Calculated properties

With rev-vdW-DF2, we obtain for Ca5AsP7 [Cm, #8] (remark: doubtful: it includes the strain energy of another functional's geometry) an alloy formation enthalpy from the C2/m parent compounds Ca5P8 and Ca5As8 of -0.917 meV/atom.